[SevenNet-l3i5 (machine-learned potential)] PbGeSSe in P4/mmm: C44 = 17.72 GPa, Poisson's ratio from the Hill-averaged bulk and shear moduli = 0.271, longitudinal sound speed in the polycrystalline material = 3.893 km s⁻¹, transverse elastic wave velocity in the polycrystal = 2.182 km s⁻¹, θD from elastic constants = 245.8 K